Calculated properties

According to r²SCAN, Fe14MnV (#65) has an average Bader charge of V of 0.83 e, an average Bader charge of Mn of 0.20 e and an average Bader charge of Fe of -0.07 e.
According to HSE, MoNF3 (P-1) has a calculated energy band gap of 3.76 eV.